{"compound": "Ca9Bi3N2", "space_group": "P-3m1", "system": "neutral N vacancy, 28-atom cell, from the pure elements", "method": "LDA", "formation energy E_f [eV]": 4.36}
{"compound": "In2Zn", "space_group": "No. 225", "system": "neutral interstitial O atom (O_i), 24-atom supercell, Zn-rich conditions", "method": "r2SCAN", "formation energy E_f [eV]": -1.55}
{"compound": "Mo5VTi2N4", "space_group": "No. 25", "system": "neutral Ti vacancy defect (Va_Ti) (site 2 of 2), 24-atom host supercell, chemical potentials taken from the elemental phases", "method": "PET-OMat-S (machine-learned potential)", "formation energy E_f [eV]": 3.01}
{"compound": "La4CSe3", "space_group": "No. 13", "system": "neutral Se-on-C antisite defect (SeC), 32-atom host supercell, chemical potentials taken from the elemental phases", "method": "PET-OMat-S (machine-learned potential)", "formation energy E_f [eV]": -3.54}
{"compound": "ordered Ge0.0625Si0.9375", "space_group": "No. 25", "system": "neutral Si vacancy defect (VSi) (site 7 of 11), 32-atom supercell, Ge-rich conditions", "method": "SevenNet-l3i5 (machine-learned potential)", "formation energy E_f [eV]": 2.38}
{"compound": "BiSnCoLa4", "space_group": "No. 11", "system": "neutral La vacancy defect (VLa) (next to 2 Bi, 1 Co, 4 La and 3 Sn), 28-atom host supercell, chemical potentials taken from the elemental phases", "method": "MACE-MPA-0 (machine-learned potential)", "formation energy E_f [eV]": 2.60}
{"compound": "Ag4Ti3", "space_group": "No. 139", "system": "neutral Ag vacancy defect (VAg) (next to 9 Ag and 5 Ti), 35-atom supercell, Ag-rich conditions", "method": "PBEsol", "formation energy E_f [eV]": 1.27}
{"compound": "CuPd4Ca2As3", "space_group": "No. 115", "system": "neutral Ca-on-Pd antisite defect (CaPd) (site 2 of 3), 30-atom host supercell, chemical potentials taken from the elemental phases", "method": "r2SCAN+SOC", "remark": "doubtful: it includes the strain energy of another functional's geometry", "formation energy E_f [eV]": -0.65}
{"compound": "Pt14CrMo", "space_group": "No. 123", "system": "neutral interstitial B atom (B_i), 32-atom host supercell, chemical potentials taken from the elemental phases", "method": "r2SCAN-L", "remark": "doubtful: it includes the strain energy of another functional's geometry", "formation energy E_f [eV]": 0.60}
{"compound": "In6Y2La", "space_group": "No. 191", "system": "neutral Y vacancy defect (VY), 27-atom host supercell, chemical potentials taken from the elemental phases", "method": "r2SCAN", "formation energy E_f [eV]": 2.34}
{"compound": "strontium thioaluminate", "space_group": "No. 66", "system": "neutral Sr-on-Al antisite defect (SrAl), 28-atom host supercell, chemical potentials taken from the elemental phases", "method": "HSE06", "remark": "doubtful: it includes the strain energy of another functional's geometry", "formation energy E_f [eV]": 1.61}
{"compound": "PdHfSi", "space_group": "No. 62", "system": "neutral Pd-on-Si antisite defect (PdSi), 24-atom host supercell, chemical potentials taken from the elemental phases", "method": "r2SCAN", "formation energy E_f [eV]": 1.96}
{"compound": "Ga3In3PAs5", "space_group": "No. 6", "system": "neutral As vacancy defect (VAs) (site 2 of 5), 24-atom host supercell, chemical potentials taken from the elemental phases", "method": "vdW-DF2", "remark": "doubtful: it includes the strain energy of another functional's geometry", "formation energy E_f [eV]": 1.56}
{"compound": "Ga2ZnS2Te2", "space_group": "No. 1", "system": "neutral Zn vacancy defect (VZn), 35-atom host supercell, chemical potentials taken from the elemental phases", "method": "BEEF-vdW", "remark": "doubtful: it includes the strain energy of another functional's geometry", "formation energy E_f [eV]": 1.83}
{"compound": "ordered GaTe0.375Se0.625", "space_group": "No. 6", "system": "neutral interstitial Cu atom (Cu_i), 32-atom host supercell, chemical potentials taken from the elemental phases", "method": "r2SCAN+D3(BJ)", "remark": "doubtful", "formation energy E_f [eV]": 1.91}
{"compound": "Hf2TiSSe5", "space_group": "P3m1", "system": "neutral Hf vacancy (next to 3 S and 3 Se), 36-atom cell, from the pure elements", "method": "r2SCAN+D3(BJ)", "remark": "doubtful: the cell, or its vacuum, may be too small for this result", "formation energy E_f [eV]": 7.03}